formula & space group & system & functional & result \\
\hline
ordered Si$_{0.5}$Ge$_{0.25}$Sn$_{0.25}$ & P2/m, No. 10 & (010)-plane biaxial strain: +1.5%, cell clamped out of plane & GFN1-xTB (tight binding) & E$_{strain}$ 5.245 meV per atom; mean biaxial stress (tension positive) 2.162 GPa \\
Al8 Cu4 Np1 & I4/mmm, No. 139 & under biaxial strain of +1.5% in the (001) plane & PET-OMat-S (machine-learned potential) & E$_{strain}$ 4.286 meV per atom; mean biaxial stress (tension positive) 2.923 GPa \\
Ag1 B1 C4 N4 & P-43m, No. 215 & -0.8% axial strain in the [001] direction & MACE-MPA-0 (machine-learned potential) & E$_{strain}$ 0.037 meV per atom; tension-positive uniaxial stress -0.079 GPa \\
Ge1 Hg2 Te4 & I-4, No. 82 & under biaxial strain of -1% in the (100) plane & GAM & E$_{strain}$ 0.807 meV per atom; mean biaxial stress (tension positive) -0.297 GPa \\